Simulation summary

compound & space group & case & functional & volume per atom [A^3/atom] \\
\hline
intermetallic Ag₄PdCuSn₂ & Pm, #6 & (001) in-plane biaxial strain of -1.5% & PBEsol & 16.8 \\
trigonal GST124 & - & - & r2SCAN+rVV10 & 31.2 \\
NaLiAg2In4S8 & C2 & +4.5% biaxial strain in the (001) plane & r2SCAN & 25.9 \\
Ga₆N₅As & P3m1, #156 & - & PBEsol & 12.8 \\
antiperovskite ZnFe₃C & - & (001) in-plane biaxial strain of +0.8% & PBE & 11.0 \\
zirconium titanium oxide ZrTi₃O₈ & Immm, #71 & (001) in-plane biaxial strain of +2% & GFN1-xTB (tight binding) & 10.1 \\
gallium aluminum arsenide Ga₂AlAs₃ & Imm2, #44 & uniaxial strain ε = -0.8% along [010] & SevenNet-0 (machine-learned potential) & 23.6 \\
potassium lithium copper telluride KLiCu₂Te₂ & P3̄m1, #164 & - & PET-OMAD-S (machine-learned potential) & 22.5 \\
LiAgCo2O4 & C2/m & - & PBEsol & 9.3 \\
palladium zinc tin germanide Pd₃Zn₃SnGe & Pm, #6 & (001) in-plane biaxial strain of +3.6% & PBEsol & 15.7 \\
titanium iridium oxide TiIr₃O₈ & C2/m, #12 & uniaxial strain ε = +3.6% along [010] & PBE & 11.0 \\
Cs2Te & Fm-3m & - & PET-OMAD-S+D3(BJ) (machine-learned potential) & 52.8 \\